## Nb (Im-3m), O trapped at a vacancy
RPBE on rescaled r²SCAN geometries results
remark: not checked against measurements
common logarithm of the vacancy content per matrix atom that puts half of the O in O–vacancy complexes at 100 °C: -11.2
common logarithm of the vacancy content per matrix atom that puts half of the O in O–vacancy complexes at 400 °C: -6.4
common logarithm of the vacancy content per matrix atom that puts half of the O in O–vacancy complexes at 800 °C: -4.1

## AlRu (Pm-3m, No. 221), O trapped at a vacancy of Al
r²SCAN+rVV10 on rescaled r²SCAN geometries results
remark: not checked against measurements; the lone vacancy reconstructs, with one Ru atom moved from its own site to a site of Al
common logarithm of the vacancy content per matrix atom that puts half of the O in O–vacancy complexes at 100 °C: -12.1
common logarithm of the vacancy content per matrix atom that puts half of the O in O–vacancy complexes at 400 °C: -7.0
common logarithm of the vacancy content per matrix atom that puts half of the O in O–vacancy complexes at 800 °C: -4.6

## NiAl (Pm-3m), O trapped at a vacancy of Al
RPBE on rescaled r²SCAN geometries results
remark: not checked against measurements; the lone vacancy reconstructs, with one Ni atom moved from its own site to a site of Al
common logarithm of the vacancy content per matrix atom that puts half of the O in O–vacancy complexes at 100 °C: -18.1
common logarithm of the vacancy content per matrix atom that puts half of the O in O–vacancy complexes at 400 °C: -9.7
common logarithm of the vacancy content per matrix atom that puts half of the O in O–vacancy complexes at 800 °C: -5.8

## TaC (Fm-3m, No. 225), O trapped at a vacancy of C
RPBE on rescaled r²SCAN geometries results
remark: not checked against measurements
common logarithm of the vacancy content per matrix atom that puts half of the O in O–vacancy complexes at 100 °C: -64.1
common logarithm of the vacancy content per matrix atom that puts half of the O in O–vacancy complexes at 400 °C: -35.7
common logarithm of the vacancy content per matrix atom that puts half of the O in O–vacancy complexes at 800 °C: -22.5

## Cu (Fm-3m, No. 225), O trapped at a vacancy
r²SCAN+rVV10 on rescaled r²SCAN geometries results
remark: not checked against measurements
common logarithm of the vacancy content per matrix atom that puts half of the O in O–vacancy complexes at 100 °C: -14.8
common logarithm of the vacancy content per matrix atom that puts half of the O in O–vacancy complexes at 400 °C: -8.8
common logarithm of the vacancy content per matrix atom that puts half of the O in O–vacancy complexes at 800 °C: -6.0

## Co (Fm-3m, No. 225), O trapped at a vacancy, ferromagnetic state
r²SCAN on rescaled RPBE geometries results
remark: not checked against measurements; this functional tends to overestimate metals' moments
common logarithm of the vacancy content per matrix atom that puts half of the O in O–vacancy complexes at 100 °C: -15.4
common logarithm of the vacancy content per matrix atom that puts half of the O in O–vacancy complexes at 400 °C: -9.0
common logarithm of the vacancy content per matrix atom that puts half of the O in O–vacancy complexes at 800 °C: -6.0

## TiSi (Pnma, No. 62), O trapped at a vacancy of Si
r2SCAN results
remark: not checked against measurements
common logarithm of the vacancy content per matrix atom that puts half of the O in O–vacancy complexes at 100 °C: -44.0
common logarithm of the vacancy content per matrix atom that puts half of the O in O–vacancy complexes at 400 °C: -24.5
common logarithm of the vacancy content per matrix atom that puts half of the O in O–vacancy complexes at 800 °C: -15.5

## Al3Ti (I4/mmm, No. 139), O trapped at a vacancy of Ti
r²SCAN+rVV10 on rescaled r²SCAN geometries results
remark: not checked against measurements
common logarithm of the vacancy content per matrix atom that puts half of the O in O–vacancy complexes at 100 °C: -14.9
common logarithm of the vacancy content per matrix atom that puts half of the O in O–vacancy complexes at 400 °C: -8.4
common logarithm of the vacancy content per matrix atom that puts half of the O in O–vacancy complexes at 800 °C: -5.5

## TiB2 (P6/mmm, No. 191), O trapped at a vacancy of Ti
r2SCAN results
remark: not checked against measurements
common logarithm of the vacancy content per matrix atom that puts half of the O in O–vacancy complexes at 100 °C: -28.2
common logarithm of the vacancy content per matrix atom that puts half of the O in O–vacancy complexes at 400 °C: -16.2
common logarithm of the vacancy content per matrix atom that puts half of the O in O–vacancy complexes at 800 °C: -10.6

## CoSi (P213), O trapped at a vacancy of Si
r²SCAN+rVV10 on rescaled r²SCAN geometries results
remark: not checked against measurements
common logarithm of the vacancy content per matrix atom that puts half of the O in O–vacancy complexes at 100 °C: -29.8
common logarithm of the vacancy content per matrix atom that puts half of the O in O–vacancy complexes at 400 °C: -16.8
common logarithm of the vacancy content per matrix atom that puts half of the O in O–vacancy complexes at 800 °C: -10.8

## AlMo3 (Pm-3n, No. 223), O trapped at a vacancy of Al
PBEsol on rescaled r²SCAN geometries results
remark: not checked against measurements
common logarithm of the vacancy content per matrix atom that puts half of the O in O–vacancy complexes at 100 °C: -24.8
common logarithm of the vacancy content per matrix atom that puts half of the O in O–vacancy complexes at 400 °C: -13.9
common logarithm of the vacancy content per matrix atom that puts half of the O in O–vacancy complexes at 800 °C: -8.8

## TaN (P-62m, No. 189), O trapped at a vacancy of N
r²SCAN+rVV10 on rescaled r²SCAN geometries results
remark: not checked against measurements
common logarithm of the vacancy content per matrix atom that puts half of the O in O–vacancy complexes at 100 °C: -27.9
common logarithm of the vacancy content per matrix atom that puts half of the O in O–vacancy complexes at 400 °C: -15.7
common logarithm of the vacancy content per matrix atom that puts half of the O in O–vacancy complexes at 800 °C: -10.1